{"compound": "orthorhombic Sc2Co2SnSi", "space_group": "Fmm2", "method": "GGA-PBEsol", "formation energy [eV per atom]": -0.3}
{"compound": "Hf2Se3S", "system": "sheet", "method": "GGA-PBEsol", "formation energy [eV per atom]": -1.4}
{"compound": "monoclinic As2Se3", "space_group": "C2/m", "system": "two-dimensional (2D) nanosheet, 1L", "method": "PET-OMAD-S+D3(BJ) (machine-learned potential)", "formation energy [eV per atom]": 0.0}
{"compound": "epsilon-Cu3Sn", "space_group": "Pmmn", "method": "PBEsol+D3(BJ)", "remark": "doubtful: it includes the strain energy of another functional's geometry", "formation energy [eV per atom]": -0.1, "expt.": "formation enthalpy -32.8 kJ/mol (orthorhombic Cu3Ti type)"}
{"compound": "cubic AgPb3", "space_group": "Fm-3m", "method": "SevenNet-l3i5 (machine-learned potential)", "formation energy [eV per atom]": 0.1}
{"compound": "orthorhombic HfZrS4", "space_group": "Cmmm", "method": "LDA", "remark": "doubtful: it includes the strain energy of another functional's geometry", "formation energy [eV per atom]": -1.6}
{"compound": "rhombohedral Zn2GaAl3O8", "space_group": "R-3m", "method": "PBE+D3(BJ)", "formation energy [eV per atom]": -2.5}
{"compound": "monoclinic Mg4Zn3O7", "space_group": "C2/m", "method": "r²SCAN", "formation energy [eV per atom]": -2.4}